r2SCAN+rVV10 on rescaled PBEsol geometries run on Pt in Fm-3m, large monolayer-high island on the (111) surface, reconstruction neglected, 2D equilibrium crystal shape at 0 K based on densely packed A (square microfacet) and B (triangular microfacet) ledges and open ledges along [11-2] (remark: this method missed its lab check; run without spin, though a magnetic state lies lower) finished: ratio of the island's greatest width to its least = 1.15, share of the island's perimeter (taken by the A step) = 24 %, share of the island's perimeter (taken by the B step) = 76 %, share of the island's perimeter (taken by the open step along [11-2]) = 0.0 %